Calculated properties

| Crystal | Space group | Case | Method | Result |
|---|---|---|---|---|
| Au(100)\|MgO\|NiO at −0.5% strain | - | - | VASP (PBE+U) | work function 4.30 eV; energy of ordering 47.9 meV; interface separation work (W_sep) 0.371 J/m² |
| ScSiCl | P4/nmm | (001) surface | r2SCAN+rVV10 | work function 3.3 eV |
| rhombohedral Na3AlBr6 | R-3, no. 148 | - | r2SCAN+rVV10 | atomic volume 27 Å³/atom |
| cubic Mg3Zr | I-43m, no. 217 | - | r2SCAN meta-GGA | formation energy per atom 0.1 eV atom⁻¹ |